First-principles data

the aqueous conversion of [Ti(C4H3O5)(OH)3]²⁻ (distorted octahedral, singlet, ligand bound by 1 alcohol O and 2 carboxyl O) to [Ti(C4H3O5)(OH)3(H2O)]²⁻ (octahedral, singlet, ligand bound by 1 alcohol O and 1 carboxyl O) (balanced by liquid water; ligand, in any protonation state: L-malate) was studied in LC-ωPBE-D3(BJ)/SMD//B3LYP-D4 with no outer waters (remark: not checked against measurements), where its standard Gibbs energy change at 25 °C equals 21.4 kJ mol⁻¹.
Within r²SCAN-D4/SMD//B3LYP-D4 with no outer waters, the aqueous conversion of [Ce(C2H5O7P2)(OH)(H2O)4] (dodecahedral, singlet, ligand bound by 3 phosphoryl O, protonated at alcohol O and phosphoryl O) to [Ce(C2H5O7P2)(OH)(H2O)4] (square antiprismatic, singlet, ligand bound by 1 alcohol O and 2 phosphoryl O, protonated at phosphoryl O ×2) (ligand, in any protonation state: 1-hydroxyethane-1,1-diphosphonate) (remark: not checked against measurements) is found to have a standard Gibbs energy change at 25 °C of -1.9 kJ mol⁻¹.
the aqueous conversion of [WO2(C2H3O2)2(OH)(H2O)]⁻ (distorted octahedral, singlet, ligand bound by 2 carboxyl O) to [WO3(C2H3O2)(C2H4O2)]⁻ (octahedral, singlet, ligand bound by 3 carboxyl O, protonated at carboxyl O) (balanced by liquid water; ligand, in any protonation state: acetate) was studied in r²SCAN-D4/SMD//B3LYP-D4 with no outer waters (remark: not checked against measurements), where its standard Gibbs energy change at 25 °C equals -6.6 kJ mol⁻¹.
the aqueous conversion of [Hg(CH2N5)(OH)(H2O)] (T-shaped, singlet, ligand bound by 1 ring N) to [Hg(CH2N5)(OH)] (linear, singlet, ligand bound by 1 ring N) (balanced by liquid water; ligand, in any protonation state: 5-aminotetrazolate) was studied in r²SCAN-D4/SMD//B3LYP-D4 with no outer waters (remark: not checked against measurements), where its standard Gibbs energy change at 25 °C equals -2.6 kJ mol⁻¹.
Within r²SCAN-D4/SMD//B3LYP-D4 with no outer waters, the aqueous conversion of [Bi(CH3N5)2(OH)2(H2O)]⁺ (roughly square pyramidal, singlet, ligand bound by 2 ring N, protonated at ring N ×2) to [Bi(CH3N5)2(OH)2]⁺ (seesaw, singlet, ligand bound by 2 ring N, protonated at ring N ×2) (balanced by liquid water; ligand, in any protonation state: 5-aminotetrazolate) (remark: not checked against measurements) is found to have a standard Gibbs energy change at 25 °C of -5.0 kJ mol⁻¹.
the aqueous conversion of [VO(HPO4)(H2O)4] (distorted octahedral, doublet, ligand bound by 1 phosphoryl O, protonated at phosphoryl O) to [VO(HPO4)(H2O)3] (octahedral, doublet, ligand bound by 2 phosphoryl O, protonated at phosphoryl O) (balanced by liquid water; ligand, in any protonation state: phosphate) was studied in ωB97M-V/SMD//B3LYP-D4 with no outer waters (remark: not checked against measurements), where its standard Gibbs energy change at 25 °C equals -2.8 kJ mol⁻¹.
Within LC-ωPBE-D3(BJ)/SMD//B3LYP-D4 with no outer waters, the aqueous conversion of [Fe(C6H15NO3)(H2O)5]³⁺ (octahedral, sextet, ligand bound by 1 alcohol O, protonated at alcohol O ×2 and amine N) to [Fe(C6H15NO3)(H2O)4]³⁺ (octahedral, sextet, ligand bound by 1 alcohol O and 1 alcohol OH, protonated at alcohol O, amine N and coordinated alcohol O) (balanced by liquid water; ligand, in any protonation state: triethanolamine) (remark: not checked against measurements) is found to have a standard Gibbs energy change at 25 °C of 14.1 kJ mol⁻¹.
Within LC-ωPBE-D3(BJ)/SMD//B3LYP-D4 with no outer waters, the aqueous conversion of [Zn(C2H2N3)(C2H3N3)(H2O)4]⁺ (octahedral, singlet, ligand bound by 2 ring N, protonated at ring N) to [Zn(C2H2N3)(C2H3N3)(H2O)3]⁺ (trigonal bipyramidal, singlet, ligand bound by 2 ring N, protonated at ring N) (balanced by liquid water; ligand, in any protonation state: 1,2,4-triazole) (remark: not checked against measurements) is found to have a standard Gibbs energy change at 25 °C of -10.8 kJ mol⁻¹.
Within ωB97M-V/SMD//B3LYP-D4 with no outer waters, the aqueous conversion of [Co(C4H5O6)(H2O)4]²⁺ (octahedral, singlet, ligand bound by 1 alcohol OH and 1 carboxyl O, protonated at alcohol O, carboxyl O and coordinated alcohol O) to [Co(C4H5O6)(H2O)5]²⁺ (octahedral, quintet, ligand bound by 1 carboxyl O, protonated at alcohol O and carboxyl O ×2) (balanced by liquid water; ligand, in any protonation state: L-tartrate) (remark: not checked against measurements) is found to have a standard Gibbs energy change at 25 °C of 26.9 kJ mol⁻¹.
Within LC-ωPBE-D3(BJ)/SMD//B3LYP-D4 with no outer waters, the aqueous conversion of [Zr(C6H4NO2)(OH)3(H2O)] (distorted octahedral, singlet, ligand bound by 1 carboxyl O and 1 ring N) to [Zr(C6H4NO2)(OH)3] (trigonal bipyramidal, singlet, ligand bound by 1 carboxyl O and 1 ring N) (balanced by liquid water; ligand, in any protonation state: picolinate) (remark: not checked against measurements) is found to have a standard Gibbs energy change at 25 °C of 17.9 kJ mol⁻¹.
the aqueous conversion of [Zn(C6H6NO6)(H2O)2]⁻ (distorted octahedral, singlet, ligand bound by 1 amine N and 3 carboxyl O) to [Zn(C6H6NO6)(H2O)3]⁻ (octahedral, singlet, ligand bound by 1 amine N and 2 carboxyl O) (balanced by liquid water; ligand, in any protonation state: nitrilotriacetate) was studied in r²SCAN-D4/SMD//B3LYP-D4 with no outer waters (remark: not checked against measurements), where its standard Gibbs energy change at 25 °C equals 19.6 kJ mol⁻¹.
the aqueous conversion of [Cd(H3SiO4)(OH)(H2O)4] (distorted octahedral, singlet, ligand bound by 1 O, protonated at O ×3) to [Cd(H3SiO4)(OH)(H2O)2] (tetrahedral, singlet, ligand bound by 1 O, protonated at O ×3) (balanced by liquid water; ligand, in any protonation state: silicate) was studied in r²SCAN-D4/SMD//B3LYP-D4 with no outer waters (remark: not checked against measurements), where its standard Gibbs energy change at 25 °C equals 4.1 kJ mol⁻¹.